Calculations on Br-site Te in NaIBr₂ (P6₃/mmc) (1 in 16) with r2SCAN meta-GGA yield a net spin moment of the cell of 1 μB and a largest spin moment on one atom of 0.329 μB.
With r2SCAN meta-GGA, we obtain for a Zr₂MoSi₆(001) slab (C222) (20.0 Å film) a density of states within about 0.2 eV of the Fermi level of 0.365 states/eV per atom.
Calculations on Ni₄Ag₃In₃ (P3̄m1) with HSE12s yield a density of states within about 0.4 eV of the Fermi level of 0.372 states/eV per atom.
With HSE06 hybrid DFT, we obtain for the (010) surface of ScNb2O6 (P21/c) (9.5 Å film) (remark: doubtful: it includes the strain energy of another functional's geometry) a surface energy of 0.75 J/m2.
With PET-MAD-S 1.6 (machine-learned potential), we obtain for a neutral Au-on-Ca antisite in CaPdAu (C2/m) (36-atom cell, from the pure elements) a defect formation energy of 0.78 eV.
Calculations on Mg₆Ir (Cmcm) with SG4 yield a density of states within about 0.4 eV of the Fermi level of 0.454 states/eV per atom.
Calculations on Mg-site Ca in Mg₂C₃ (C2/m) (1 in 24) with HSE06 hybrid DFT yield a calculated widest gap near the Fermi level of 2.208 eV and a calculated gap between filled and empty levels of 2.208 eV.
Calculations on a MgMnBi₂S₄Br₂(100) slab (C2/m) (12.5 Å film) with r2SCAN+SOC (remark: not the ground state) yield a largest spin moment on one atom of 4.433 μB and a largest orbital moment on one atom, in size of 0.003 μB.